According to r2SCAN with a full core hole, an O atom (neighbours Zn at 1.96 Å (which has 4 O), In at 2.17 Å (5 O), In at 2.18 Å (6 O), In at 2.27 Å (5 O)) in InGaZnO4 (amorphous, low density, 4.75 g/cm³) (defect-free, melt-quenched sample 8, broadened by 1 eV, energy scale aligned to the experimental peak of ZnO) (remark: such values missed their lab check; a learned potential made the glass) has an O K-edge absorption onset at a cross section of 0.25 Mb of 531.62 eV, an O K-edge XAS centroid (528–548 eV) of 538.31 eV, a location of the 1st of 3 maxima in the O K-edge absorption cross-section of 533.2 eV, an energy of the 2nd of 3 maxima in the oxygen K-edge X-ray absorption spectrum of 535.6 eV and a hν at O K-edge XAS peak 3 of 3 of 537.4 eV.